Computed values

1. orthorhombic In₄B₃P₇ (Imm2, orthorhombic): r²SCAN calculated min. direct gap 0.653 eV
2. chalcopyrite-type CuPN₂: M06-HF calculated min. direct gap 11.07 eV
3. monoclinic sodium aluminum gallium sulfide (Na₂AlGaS₄) (C2, monoclinic): DD-r2SCANH calculated min. direct gap 4.715 eV
4. orthorhombic KGaOS (Pmm2, orthorhombic): r²SCAN calculated min. direct gap 0.561 eV
5. NaLi3Au4Br8 (R-3m), +2.4% biaxial strain in the (0001) plane: HSE calculated min. direct gap 4.078 eV, E_strain 1.696 meV atom⁻¹, mean in-plane normal stress in the tension-positive convention 0.418 GPa
6. triclinic C₆H₂B₂Cl₂Se₄ (P1̄, triclinic), -3% biaxial strain in the (001) plane, other dimensions held: r2SCAN+rVV10 calculated min. direct gap 3.107 eV
7. monoclinic potassium lithium zinc oxide (KLiZn₃O₄) (Cm, monoclinic): SG4 calculated min. direct gap 1.575 eV
8. tetragonal AgGa₂PSe₂ (I4̄m2, tetragonal), +1% biaxial strain in the (001) plane, other dimensions held: r²SCAN calculated min. direct gap 0.649 eV
9. monoclinic CH₇N₇O₄ (Pc, monoclinic): HSE06+D3(BJ) calculated min. direct gap 3.831 eV
10. tetragonal cadmium mercury zinc sulfide (CdHgZn₂S₄) (I4̄2m, tetragonal), +2% uniaxial strain along [001]: EV93 calculated min. direct gap 1.562 eV
11. Cs3SO4H (P-43m), +2% uniaxial strain along [111], other dimensions held: DD-PBE0 calculated min. direct gap 5.828 eV
12. C7H8P4Te (P21): r2SCAN+D3(BJ) calculated min. direct gap 0.765 eV
13. tetragonal CdTeMoO₆ (P4̄2₁m, tetragonal), +1% uniaxial strain along [110]: HSE calculated min. direct gap 4.412 eV [measured: unstrained CdTeMoO6 (tetragonal, P-421m): band gap 3.59 eV]
14. orthorhombic Ga₃BP₄ (Amm2, orthorhombic): r²SCAN calculated min. direct gap 1.124 eV
15. monoclinic Cu₂SrCaMg₂Si₂N₆ (C2, monoclinic): HSE calculated min. direct gap 3.051 eV
16. tetragonal bismuth titanate, at 2.5 GPa: HSE calculated min. direct gap 3.873 eV
17. rhombohedral CAl₄F₆O (R3m, rhombohedral): HSE06+D3(BJ) calculated min. direct gap 3.615 eV
18. hexagonal magnesium zirconium telluride (MgZrTe₂) (P6₃/mmc, hexagonal), at 2 GPa: r²SCAN calculated min. direct gap 0.697 eV
19. triclinic C₇H₆ClNO₂ (P1̄, triclinic), at 1.5 GPa: rVV10 calculated min. direct gap 3.293 eV
20. fcc argon (Fm3̄m, cubic): HSE06+D3 calculated min. direct gap 10.19 eV [measured: band gap 14.2 eV (fcc)]
21. triclinic C₁₇H₂₂B₁₀ (P1̄, triclinic), at 1.5 GPa: HSE06+D3(BJ) calculated min. direct gap 2.730 eV
22. RhBiSe (P213): B3PW91 calculated min. direct gap 1.638 eV, optical transition energy (median) 3.105 eV
23. cubic barium stannate: HSE calculated min. direct gap 2.944 eV [measured: smallest direct gap 3.5 eV (single crystal, onset of direct absorption, approximate, ellipsometry)]
24. monoclinic Al₃BNP₃ (Cm, monoclinic), -1% biaxial strain in the (010) plane: HSE calculated min. direct gap 1.132 eV, optical transition energy (median) 5.861 eV